DFT results

1. Pd3PtNi6 (Cm), Cm order with 41% unlike pairs: EAM (force field) polycrystalline shear modulus in the Voigt-Reuss-Hill approximation 48.18 GPa, modulus of elasticity (Hill average) 132.1 GPa, highest zone-center phonon frequency of the computed cell 276.8 cm⁻¹, relative energy vs. the Pm ordering with 54% heteroatomic pairs -9.399 meV/atom, Hill-averaged Poisson ratio 0.371, polycrystalline longitudinal elastic wave velocity v_l 4.521 km s⁻¹